Simulation summary

SrN3Cl (P21/m) was studied in HSE06+BSE, where its binding energy of the lowest direct exciton equals 2.749 eV and its refractive index at 589 nm with excitons equals 1.933.

Within SCAN+rVV10, YHBrI (P6₃mc, #186) is found to have a hole mass (harmonic mean over directions) of 0.931 m_e.

SnZn₂S₄ (I-42m, #121) was studied in HSE, where its density equals 3.897 g/cm³, its mean distance to the nearest neighbour equals 2.365 Å, its lattice constant a equals 5.484 Å, its lattice constant c equals 10.71 Å and its mean distance from S to its 3 nearest neighbours equals 2.373 Å.

Ti3Ir2CuGaAl2 (Amm2) was studied in GGA-PBEsol, where its formation energy equals -0.7 eV per atom.

Within r²SCAN, MgKSb (P4/nmm, #129) is found to have a highest zone-centre vibration of the computed cell of 269.5 cm⁻¹.

Al₄NiRh₃ (P4/mmm, #123) was studied in WC, where its volume equals 13 Å³ per atom.

Zr4GaSnC2 (P-6m2) was studied in PET-OMAD-S (machine-learned potential), where its lowest optical phonon at the zone centre (negative if imaginary) equals 65.46 cm⁻¹.

Within TM, IrKTe₂ (P-3m1, #164) is found to have an electron effective mass of 0.29 electron masses.

orthorhombic lanthanum tantalate was studied in DD-RSH-CAM, where its computed smallest direct gap equals 6.389 eV.

Al₂InNAs₂ (Cm, #8) (with the lattice vectors of InAl₂NSb₂) was studied in r²SCAN, where its mean distance to the nearest neighbour equals 2.242 Å and its mean distance from the As site to its first shell of neighbours equals 2.815 Å.

Within HSE, Ba2NCl (R-3m) is found to have a computed band gap of 2.0 eV.

Within SOGGA, RbCs₂PF₆ (Fm-3m, #225) (remark: without LO-TO splitting) is found to have a highest zone-center phonon of 473 cm⁻¹.

Within Stillinger-Weber (force field), Hg₃CdTe₄ (R3m, #160) (at 0.5 GPa) is found to have a lowest optical phonon at the zone centre (negative if imaginary) of 27.27 cm⁻¹.

In₂YKI₅Cl (P1, #1) was studied in HSE, where its mean distance from I to its nearest neighbour equals 3.049 Å.

Rb₄TeSe (P4/mmm, #123) was studied in TM (remark: doubtful), where its hole mass (harmonic mean over directions) equals 2.642 m_e.

Within GGA-PBEsol, LuZnNO (Pmma, #51) is found to have an electron effective mass of 0.24 electron masses.

Pb₃SnC₂Ge₂ (Pmm2, #25) (+0.8% (001) biaxial strain) was studied in r²SCAN (remark: without LO-TO splitting), where its highest zone-center phonon equals 454 cm⁻¹.

TaCo3Zn2 (P4/mmm) was studied in r²SCAN (remark: doubtful), where its volume equals 13 Å³ per atom.

LaY₅N₆ (C2/m, #12) was studied in r²SCAN, where its volume equals 15 Å³ per atom.

MoSn₂S₂Se₄ (P-3m1, #164) was studied in r2SCAN+rVV10, where its formation energy equals -0.5 eV per atom.

Within r²SCAN, In₄PAs₂Sb (P-4m2, #115) is found to have a formation energy of -0.3 eV per atom.

Within GGA-PBEsol, KNaCu2Se2 (P-3m1) is found to have an elastic constant C44 of 16.00 GPa, a Poisson's ratio (Hill average) of 0.257, a longitudinal speed of sound in a polycrystal of 4.097 km/s, a transverse speed of sound in a polycrystal of 2.343 km/s and an elastic Debye temperature of 278.5 K.

Ti4CoPd (P4/mmm) was studied in MACE-MPA-0 (machine-learned potential), where its shear modulus (Hill average) equals 46.15 GPa, its Young's modulus (Hill average) equals 126.2 GPa, its elastic constant C11 equals 242.3 GPa, its elastic constant C12 equals 106.8 GPa, its elastic constant C13 equals 140.8 GPa and its elastic constant C33 equals 172.4 GPa.

Within RPA@r2SCAN, PtRu (P4/mmm, #123) is found to have an energy of mixing from Pt and Ru in the Fm-3m structure of 21.69 meV/atom.

Ga₈PAs₅Sb₂ (R3m, #160) was studied in GGA-PBEsol, where its shear modulus (Hill average) equals 37.79 GPa, its Young's modulus (Hill average) equals 94.80 GPa, its elastic constant C11 equals 119.0 GPa, its elastic constant C12 equals 40.85 GPa, its elastic constant C13 equals 31.79 GPa and its elastic constant C33 equals 132.0 GPa.

Within DFT-LDA, InLi₅O₄ (P2/m, #10) is found to have an electron effective mass of 0.52 electron masses.

Within r²SCAN, TiZn5 (P2/m) is found to have a volume of 14 Å³ per atom.

Within MACE-MPA-0 (machine-learned potential), NiMo3Se8 (R-3) is found to have a shear modulus (Hill average) of 44.93 GPa, a Young's modulus (Hill average) of 116.8 GPa, an elastic constant C11 of 155.7 GPa, an elastic constant C12 of 67.66 GPa, an elastic constant C13 of 67.56 GPa and an elastic constant C33 of 155.4 GPa.

Within PET-MAD-S 1.6 (machine-learned potential), Ca₃BaSe₄ (P4/mmm, #123) (remark: without LO-TO splitting) is found to have a highest zone-center phonon of 235 cm⁻¹.

Within r2SCAN+rVV10+SOC, Tl2Pb2S3 (C2/m) (-2% biaxial strain in the (001) plane) is found to have a volume of 27 Å³ per atom.

Bi₂In₆SbTe₂Se (Cm, #8) was studied in r²SCAN, where its mean distance from Sb to its 6 nearest neighbours equals 3.037 Å and its mean distance from Bi to its 6 nearest neighbours equals 3.098 Å.

Within r²SCAN, PtIrTi (P6₃/mmc, #194) is found to have a formation energy of -0.8 eV per atom.